Task: estimate the r²SCAN result for Al on Hf's site next to Sn on Hf's site in monoclinic HfO2 (P21/c) (charge -1) (remark: such values missed their lab check, which had only other elements).
Answer: initial-state Hf 4f binding-energy shift from the perfect crystal (one atom 2.8 Å from the defect's centre) -0.42 eV, initial-state Hf 4f binding-energy shift from the perfect crystal (one atom 3.0 Å from the defect's centre) -0.24 eV and initial-state Hf 4f binding-energy shift from the perfect crystal (one atom 4.6 Å from the defect's centre) -0.38 eV